Calculations on Cu2CdSnS4(001) with a ScAl3(100) overlayer with r2SCAN+rVV10 (remark: this method failed a lab check: work of separation) yield a work of separation (WoS) of 1.43 J m-2.